Calculated properties

According to r2SCAN+rVV10, Ra<sub>5</sub>GeBr<sub>5</sub> (#12) has a formation energy of -1.78 eV per atom. According to r2SCAN+U, Ti<sub>4</sub>BaO<sub>6</sub> (#25) has a formation energy of -2.93 eV per atom. At the DFT-r2SCAN level, Sn<sub>2</sub>Al<sub>3</sub>AuLa<sub>3</sub> (#189) shows a formation energy of -0.70 eV per atom. According to r2SCAN+U+rVV10, MnRb<sub>3</sub>Cs<sub>3</sub>Cl<sub>8</sub> (#166) has a formation energy of -2.10 eV per atom. According to r2SCAN+U+rVV10, WCs<sub>2</sub>I<sub>6</sub> (#225) has a formation energy of -0.94 eV per atom. According to r2SCAN+rVV10, Ag<sub>4</sub>FrCl<sub>7</sub> (#71) has a formation energy of -0.95 eV per atom. According to DFT-r2SCAN, ZnRhLa<sub>2</sub> (#11) has a formation energy of -0.57 eV per atom. At the r2SCAN+rVV10 level, CaLa3S4 (Pm-3m) shows a formation energy of -2.43 eV per atom. At the DFT-r2SCAN level, Ir<sub>3</sub>Ni<sub>3</sub>Mn<sub>2</sub> (#47) shows a formation energy of -0.18 eV per atom. According to DFT-r2SCAN, Sn<sub>2</sub>La<sub>5</sub> (#15) has a formation energy of -0.58 eV per atom. At the r2SCAN+rVV10 level, ZrPu<sub>3</sub>Rb<sub>4</sub>Se<sub>8</sub> (#166) shows a formation energy of -1.75 eV per atom. According to r2SCAN+U, InMn<sub>3</sub>Tl<sub>4</sub>F<sub>12</sub> (#229) has a formation energy of -2.46 eV per atom.